{"compound": "HF-mediated Si–N bond cleavage in the Si(OH)3-NH2 cluster model of SiN_x in water", "system": "6 additional explicit water molecules, 1 M etchant, associative mechanism", "method": "LC-ωPBE-D3(BJ)/SMD//B3LYP-D4", "remark": "this method missed its lab check; ωB97M-V's Si-N barriers are far below those from measured etch rates", "ΔG‡(25 °C, largest rise from reactants or any earlier minimum) [kJ mol⁻¹]": 33.5, "common logarithm of the transition-state theory (TST) rate per bond per second in 1 molar etchant at 25 °C": 6.9}
{"compound": "Si-O bond breaking by HF2⁻(aq) in SiO2 modeled as a Si(OSiH3)F2-OSiH3 cluster", "system": "explicit solvation by 6 further H2O, 1 mol dm⁻³ etchant, associative mechanism as an alternative to the lowest route found", "method": "ωB97M-V/C-PCM//B3LYP-D4", "remark": "this method missed its lab check", "ΔG‡(25 °C, largest rise from reactants or any earlier minimum) [kJ mol⁻¹]": 39.1}
{"compound": "the aqueous cleavage of the Sn-O bond of Sn(OH)3-OZn(OH)(H2O)2 (a cluster model of an oxide of In, Ga, Zn or Sn, such as IGZO or ITO) by H3PO4", "system": "3 further explicit waters, etchant at 1 mol/L, a path on which the metal first binds the new group", "method": "ωB97M-V/SMD//B3LYP-D4", "remark": "this method missed its lab check; the metal has fewer neighbors than in many solids, so may react far more easily than its film; the metal may hold too few waters; ωB97M-V's barriers on metals are below measured ones; forms with a further bridge, which can be much lower, were left out", "ΔG‡(25 °C, largest rise from reactants or any earlier minimum) [kJ mol⁻¹]": 42.2, "common logarithm of the transition-state theory (TST) rate per bond per second in 1 molar etchant at 25 °C": 5.4}
{"compound": "Si–O bond cleavage in SiF3-OSiH3 (a cluster model of SiO2) by H2O2 in aqueous solution with the reagent's O–O bond left intact", "system": "explicit solvation by 3 further H2O, 1 mol dm⁻³ etchant, associative mechanism as an alternative to the lowest route found", "method": "PBE0-D3(BJ)/SMD//B3LYP-D4", "remark": "this method missed its lab check", "ΔG‡(25 °C, largest rise from reactants or any earlier minimum) [kJ mol⁻¹]": 66.7}
{"compound": "aqueous cleavage of the Si-C bond of SiF3-C6H5 (a cluster model of a low-k film, as made or after a plasma) by water", "system": "microsolvated by 3 additional waters, in pure water, associative channel, not the lowest located", "method": "r2SCAN-D4/SMD//B3LYP-D4", "remark": "this method missed its lab check", "ΔG‡(25 °C, largest rise from reactants or any earlier minimum) [kJ mol⁻¹]": 100.4}
{"compound": "Si–Si bond scission by HF2⁻ in water for the silicon model cluster SiH2(SiH3)–SiH3", "system": "4 added explicit waters, c(etchant) = 1 mol/L, direct no-adduct path instead of the lowest path located", "method": "PBE0-D3(BJ)/SMD//B3LYP-D4", "remark": "this method missed its lab check", "ΔG‡(25 °C, largest rise from reactants or any earlier minimum) [kJ mol⁻¹]": 107.4}
{"compound": "hydrolysis of the Ta–O bond in the Ta2O5 cluster model TaO(OH)2-OTaO(OH)2 by H2O in aqueous solution", "system": "hydrolytic cleavage in neat water with 4 additional explicit waters", "method": "ωB97M-V/SMD//B3LYP-D4", "remark": "this method missed its lab check; the metal has fewer neighbors than in many solids, so may react far more easily than its film; the metal may hold too few waters; ωB97M-V's barriers on metals are below measured ones; forms with a further bridge, which can be much lower, were left out", "ΔG‡(25 °C, largest rise from reactants or any earlier minimum) [kJ mol⁻¹]": 65.8, "log10 of the reaction rate per bond in 1/s from the Eyring equation for pure water at 25 °C": 1.3}
{"compound": "the aqueous cleavage of the Si-O bond of Si(OSiH3)(CH3)2-OSiH3 (a cluster model of a low-k organosilicate) by two HF", "system": "3 further explicit waters, etchant at 1 mol/L, its parts already together, an alternative to the lowest path found, associative path", "method": "LC-ωPBE-D3(BJ)/SMD//B3LYP-D4", "remark": "this method missed its lab check", "ΔG‡(25 °C, largest rise from reactants or any earlier minimum) [kJ mol⁻¹]": 82.7}
{"compound": "Si–O bond scission of Si(OH)2–O by H3PO4 together with the H3O⁺ cation in water, cyclic Si(OH)2O(SiH2O) (cluster model for strained SiO2)", "system": "extra explicit H2O: 3, etchant: 1 mol/L, preassociated, mechanism: associative", "method": "LC-ωPBE-D3(BJ)/SMD//B3LYP-D4", "remark": "this method missed its lab check", "ΔG‡(25 °C, largest rise from reactants or any earlier minimum) [kJ mol⁻¹]": 34.3, "log₁₀(k_TST/s⁻¹) per bond (25 °C, [preassociated etchant] = 1 M)": 6.8}
{"compound": "oxidation of the Ge–H bond in the SiGe cluster model GeH(SiH3)2–H by H2SO5 in aqueous solution", "system": "one-step oxidation by 1 molar preassociated etchant with 3 added explicit waters", "method": "ωB97M-V/SMD//B3LYP-D4", "remark": "this method missed its lab check; B3LYP-D4 and ωB97M-V disagree, so the saddle may be misplaced; probably too high, as this functional overestimates saddles with a long O-O bond; ωB97M-V's barriers for Ge and SiGe are far above those from measured etch rates", "ΔG‡(25 °C, largest rise from reactants or any earlier minimum) [kJ mol⁻¹]": 129.6, "log₁₀(k_TST/s⁻¹) per bond (25 °C, [preassociated etchant] = 1 M)": -9.9}
{"compound": "aqueous oxidation of the Si-Si bond of SiF-Si at a corner of a ten-atom cage cut from silicon and capped with H, as on a (111) face (a cluster model of silicon) by H2O2 with F⁻", "system": "microsolvated by 3 additional waters, 1 M etchant with its components preassociated, oxidation via a stepwise route", "method": "ωB97M-V/C-PCM//B3LYP-D4", "remark": "this method missed its lab check", "ΔG‡(25 °C, largest rise from reactants or any earlier minimum) [kJ mol⁻¹]": 72.7, "log₁₀(k_TST/s⁻¹) per bond (25 °C, [preassociated etchant] = 1 M)": 0.1}
{"compound": "Si–N bond cleavage in the silicon nitride cluster model Si(NH2)3-N(SiH3)2 by HF with H3PO4 in aqueous solution", "system": "extra explicit H2O: 3, etchant: 1 mol/L, preassociated, mechanism: associative", "method": "LC-ωPBE-D3(BJ)/SMD//B3LYP-D4", "remark": "this method missed its lab check; probably overstates the barrier, as another protonated group would leave first; rough, as its top isn't a saddle; ωB97M-V's Si-N barriers are far below those from measured etch rates", "ΔG‡(25 °C, largest rise from reactants or any earlier minimum) [kJ mol⁻¹]": 113.6, "log₁₀(k_TST/s⁻¹) per bond (25 °C, [preassociated etchant] = 1 M)": -7.1}
{"compound": "the aqueous cleavage of the Si-O bond of Si(OH)3-OH by water", "system": "6 further explicit waters, in pure water, an alternative to the lowest path found, associative path", "method": "PBE0-D3(BJ)/SMD//B3LYP-D4", "remark": "this method missed its lab check", "ΔG‡(25 °C, largest rise from reactants or any earlier minimum) [kJ mol⁻¹]": 73.3}
{"compound": "SiH(NH2)2-H cluster modelling H-rich nitride or polysilazane, with its Si-H bond oxidized by H2O2 in aqueous solution", "system": "alternative path (not the lowest found) via multi-step oxidation, 3 extra explicit waters, 1 M etchant", "method": "LC-ωPBE-D3(BJ)/SMD//B3LYP-D4", "remark": "this method missed its lab check", "ΔG‡(25 °C, largest rise from reactants or any earlier minimum) [kJ mol⁻¹]": 78.5}
{"compound": "Si–N bond cleavage in water of the SiON model cluster Si(OSiH3)(NH2)2–NHSiH3 by OH⁻ accompanied by N(CH3)4⁺", "system": "extra explicit H2O: 3, etchant: 1 mol/L, preassociated, mechanism: associative", "method": "LC-ωPBE-D3(BJ)/SMD//B3LYP-D4", "remark": "this method missed its lab check; probably overstates the barrier, as another protonated group would leave first; ωB97M-V's Si-N barriers are far below those from measured etch rates", "ΔG‡ at 25 °C (maximum rise in G from the reactants or any prior on- or off-path minimum) [kJ mol⁻¹]": 62.3, "log₁₀(k_TST/s⁻¹) per bond (25 °C, [preassociated etchant] = 1 M)": 1.9}
{"compound": "aqueous cleavage of the Si-Si bond of SiF3-SiH2PH2 (a cluster model of phosphorus-doped silicon) by HF", "system": "3 additional explicit water molecules, 1 M etchant, associative mechanism", "method": "r2SCAN-D4/SMD//B3LYP-D4", "remark": "this method missed its lab check", "ΔG‡(25 °C, largest rise from reactants or any earlier minimum) [kJ mol⁻¹]": 93.1, "common logarithm of the transition-state theory (TST) rate per bond per second in 1 molar etchant at 25 °C": -3.5}